DFT results

According to PET-OMAD-S (machine-learned potential), tetragonal Ti-Pd compound TiPd2 [I4/mmm] (+3% uniaxial strain parallel to [100]) has a minimum optical phonon frequency ω_min at the Γ point (imaginary modes negative) of 135.9 1/cm.
According to HSE06 hybrid DFT, orthorhombic Zr-Cd compound Zr5Cd [Cmmm] (remark: without LO-TO splitting) has an ω_max(Γ) of 196 1/cm.